DFT results

| formula | symmetry | theory | result | experimental value |
|---|---|---|---|---|
| LaBi$_{3}$O$_{4}$I$_{4}$ | Amm2, orthorhombic | vdW-DF3-opt2 | density 7.42 g/cm3; formation energy ΔE$_{cp}$ relative to the most competing phases 7 meV atom⁻¹ | - |
| HfGaSb | P4/nmm, tetragonal | r2SCAN meta-GGA | density 9.65 g/cm3; formation energy ΔE$_{cp}$ relative to the most competing phases 129 meV atom⁻¹; cohesive energy of the solid 4.30 eV per atom; density of states at the Fermi energy 0.69 per eV per atom | - |
| Ra$_{2}$CaF$_{6}$ | P$\bar{3}$, trigonal | r2SCAN meta-GGA | density 6.41 g/cm3; formation energy ΔE$_{cp}$ relative to the most competing phases 30 meV atom⁻¹; cohesive energy of the solid 5.24 eV per atom | - |
| ThRuGe2 | P21/m | r2SCAN meta-GGA | density 9.91 g/cm3; formation energy ΔE$_{cp}$ relative to the most competing phases 39 meV atom⁻¹; cohesive energy of the solid 5.67 eV per atom; density of states at the Fermi energy 0.27 per eV per atom | - |
| Au$_{3}$InPb | P2$_{1}$/c, monoclinic | r2SCAN meta-GGA | density 13.40 g/cm3; formation energy ΔE$_{cp}$ relative to the most competing phases 30 meV atom⁻¹; cohesive energy of the solid 3.23 eV per atom; density of states at the Fermi energy 0.35 per eV per atom | - |
| NaCl-type lanthanum monoselenide | - | DFT (PBE) | density 6.36 g/cm3; cohesive energy of the solid 5.42 eV per atom; density of states at the Fermi energy 0.68 per eV per atom | cohesive energy = 1062 kJ/mol, or 5.503 eV per atom (extrapolated to 0 K from high temperature, Knudsen effusion mass spectrometry) |
| Pt$_{5}$Si$_{2}$ | C2/c, monoclinic | r2SCAN meta-GGA | density 16.19 g/cm3; cohesive energy of the solid 5.94 eV per atom; density of states at the Fermi energy 0.33 per eV per atom | - |
| NiInSn | R$\bar{3}$m, rhombohedral | r2SCAN meta-GGA | density 8.27 g/cm3; formation energy ΔE$_{cp}$ relative to the most competing phases 5 meV atom⁻¹; cohesive energy of the solid 3.63 eV per atom; density of states at the Fermi energy 0.35 per eV per atom | - |
| Zr$_{2}$Pt$_{2}$GaSb | P$\bar{4}$m2, tetragonal | r2SCAN meta-GGA | density 10.21 g/cm3; formation energy ΔE$_{cp}$ relative to the most competing phases 18 meV atom⁻¹; cohesive energy of the solid 5.81 eV per atom | - |
| EuPtSi | P213 | r2SCAN meta-GGA | density 9.42 g/cm3; formation energy ΔE$_{cp}$ relative to the most competing phases -127 meV atom⁻¹; cohesive energy of the solid 5.32 eV per atom; density of states at the Fermi energy 0.50 per eV per atom | - |
| Zr$_{2}$CuSb$_{3}$ | P$\bar{4}$m2, tetragonal | r²SCAN+rVV10 | density 7.72 g/cm3; formation energy ΔE$_{cp}$ relative to the most competing phases 70 meV atom⁻¹; cohesive energy of the solid 4.63 eV per atom; density of states at the Fermi energy 0.46 per eV per atom | - |
| CsPaO$_{3}$ | R$\bar{3}$, rhombohedral | r²SCAN+rVV10 | density 6.40 g/cm3; formation energy ΔE$_{cp}$ relative to the most competing phases 66 meV atom⁻¹; cohesive energy of the solid 6.53 eV per atom | - |